Computed values

When Be on Ga's site next to a vacancy of Ga in wurtzite GaN (space group P63mc) (charge -1, spin 3/2, about C1 symmetry, nucleus: Ga with 4 N at 1.93 to 1.96 Å, 1.93 Å from the atom with the most spin) is calculated with DD-PBE0 on HSE06 geometries, the ⁶⁹Ga nuclear quadrupole coupling eQV_zz/h is -12.7 MHz and the Voronoi spin population of the atom is -0.004 electrons.